First-principles data

At the RPBE level, the NbVO4(100) surface [I-4m2] (7.7 Å slab) (remark: doubtful: it includes the strain energy of another functional's geometry) shows a specific surface energy of 0.4 J m-2.